Computed values

r2SCAN+U predicts that BiCu4O12TaTi2 (P1, #1) has a shear modulus μ of 78 GPa and a Young's modulus of elasticity of 204 GPa. r2SCAN gives AgAsGa2S2 (Cmc21, #36) a formation enthalpy of -0.55 eV per atom. PBEsol predicts that La2BiO2 (I4/mmm) (wavelength: 633, thickness: 10) has a lowest plasma energy ħω_p over all polarisations of 0.18 eV, a principal plasma energy ratio ħω_p,mid/ħω_p,max of 1, a width of the transparency window above the lowest plasmon of 0.32 eV, a R(633 nm) of 11 %, a −Re(ε)/Im(ε) at a wavelength of 633 nm of 0.00 and a perceptual lightness L* of 49. r2SCAN gives BeGa2GeN4 (P-42m) a net magnetization of 0.00 μ_B/atom. r2SCAN predicts that GaNOZn (P3m1, #156) (temperature: 300) has a κL along c at 300 K (r2SCAN-BTE) of 61.24 W m⁻¹ K⁻¹. an index that was given by hand gives Re2Al (I4/mmm) (gap: HSE06) (remark: with an index that was given by hand) a mask's best-focus shift between two pitches of 6.6 nm, a layer thickness d (OD = 3, λ = 193 nm) of 53 nm, a dense-line contrast of the mask of 94.8 %, a film refractive index at 193 nm of 1.73 and an extinction coefficient k of the film at 193 nm of 2.03. r2SCAN+rVV10 predicts that the (11-20) surface of LuCuZnTe3 (R3m) has a γ_surf of 0.61 J m⁻². r2SCAN gives NbOsSb(1 1 1) (F-43m, #216) (remark: may be polar) a γ_surf of 1.92 J m⁻².